{"compound": "amorphous SiO2 with 4.1 F per nm²", "system": "etch step (*O)2SiF2 + ClF3(g) → (*O)SiF3 + *OClF2 (ClF3 breaking the Si-O back bond; once the site has reacted with 1 HF), at the Si that starts bonded to F at 1.56, F at 1.57, O at 1.60 and O at 1.60 Å, whose 1.60 Å bond breaks, 1.45 nm² cell", "method": "HSE06-D3(BJ)//r2SCAN+rVV10", "remark": "one edge is a state of the slab's back; one patch of a glass that a learned potential made; one site of one small amorphous model; the surface is metastable, as it has a lower form", "computed pre-reaction bandgap of the thin slab with surface states [eV]": 7.67, "E_HOMO (slab, before reaction, vs. vacuum) [eV]": -9.83, "position of the slab's lowest empty level prior to reaction, with the vacuum level set to zero [eV]": -2.16, "computed transition-state bandgap of the thin slab with surface states [eV]": 4.15, "computed gap between the highest occupied and lowest unoccupied levels of the thin slab with adsorbed products, including surface states [eV]": 4.76}
{"compound": "bare β-Si3N4(0001)", "system": "reaction SiH2(NEt2)2 → SiH2(NEt2)* + NEt2* (dissociative adsorption), 1.50 nm² supercell", "method": "HSE06-D3(BJ)//r2SCAN+rVV10", "computed pre-reaction bandgap of the thin slab with surface states included [eV]": 3.77, "pre-reaction HOMO level of the slab relative to E_vac [eV]": -6.76, "slab ε_LUMO referenced to the vacuum level (before reaction) [eV]": -2.99}
{"compound": "iodine-passivated Ge(100)-2×1 surface with one iodine atom on each dimer atom", "system": "etch step (*Ge)2(*GeI)GeI + HCl(g) → (*Ge)2GeICl + *GeHI (HCl breaking the Ge-Ge dimer bond), 1.28 nm² surface cell", "method": "HSE06-D3(BJ)//r2SCAN+rVV10", "remark": "its k-points omit Γ, so the gap may be too wide", "computed pre-reaction bandgap of the thin slab with surface states [eV]": 1.51, "E_HOMO (slab, before reaction, vs. vacuum) [eV]": -5.81, "position of the slab's lowest empty level prior to reaction, with the vacuum level set to zero [eV]": -4.30, "computed transition-state bandgap of the thin slab with surface states [eV]": 1.29, "computed gap between the highest occupied and lowest unoccupied levels of the thin slab with adsorbed products, including surface states [eV]": 1.48}
{"compound": "hydrogen-passivated Si(100)-2×1 surface with one hydrogen atom on each dimer atom", "system": "etch step (*Si)2(*SiH)SnH + HCl(g) → (*Si)(*SiH)SnHCl + *SiH (HCl breaking the Sn-Si back bond; Sn in place of the reacting Si atom), 1.18 nm² surface cell", "method": "HSE06-D3(BJ)//r2SCAN+rVV10", "remark": "its k-points omit Γ, so the gap may be too wide", "computed pre-reaction bandgap of the thin slab with surface states [eV]": 2.08, "E_HOMO (slab, before reaction, vs. vacuum) [eV]": -5.39, "position of the slab's lowest empty level prior to reaction, with the vacuum level set to zero [eV]": -3.31, "computed gap between the highest occupied and lowest unoccupied levels of the thin slab, surface states included, after the step and loss of any gaseous product [eV]": 2.18, "vacuum-referenced energy of the slab's highest occupied state after reaction and desorption of any volatile product [eV]": -5.87, "lowest unoccupied eigenvalue of the reacted slab, referenced to the vacuum level, with no gas-phase products present [eV]": -3.68}